Computed values

We ran r2SCAN+rVV10 on the band of the umbrella of CH3 bonded to O (one mode per cell) at the reacting site after the step O-H* + Hf(MeCp)2Me(OMe) → O-Hf(MeCp)Me(OMe)* + MeCpH on α-cristobalite SiO₂(101) surface with 4.9 single silanol groups per nm² (cell area 1.6 nm²) (remark: not checked against measurements; the product may have lower forms) and found that its IR intensity per cell from the dynamic dipole normal to the surface is 0.2 km/mol.